Calculated properties

Q: What does harmonic transition-state theory on r2SCAN+rVV10//rev-vdW-DF2 give for the reaction Rh(acac)(cod)* → Rh(acac)* + cod* on Rh(111) precovered with 23.5 B per nm² (1.57 nm² cell, acac: acetylacetonate, cod: 1,5-cyclooctadiene) (remark: the same calculation in rev-vdW-DF2 missed its lab check on clean surfaces' barriers; the layer has a lower arrangement that the search missed; the barrier may be far too high, as the path may not begin at the reactant's lowest pose; the surface itself rearranges; the layer rearranges into a higher form than its reference, and a lower one may exist; the search may have missed a lower arrangement of the layer; the path may rise further; only an estimate, as no saddle converged; the slab's lower magnetic state isn't used; may be too fast, as any rise to the separated fragments isn't counted)?
A: The log10 of the fraction of gas-phase collisions with the surface that lead to reaction at 300 °C is 0.0.

Q: What does unimolecular rate theory on ωB97M-V//PBE0-D3(BJ) give for gaseous Al(N(CH3)2)2(CH3) (10 Pa partial pressure, N$_2$ buffer gas at 100 Pa) (remark: this method missed its lab check on main-group rates)?
A: The log10 of the total rate of unimolecular breakdown in one step, in s⁻¹, at 300 °C is -2.9 and the log10 of the total rate of unimolecular breakdown in one step, in s⁻¹, at 400 °C is -0.4.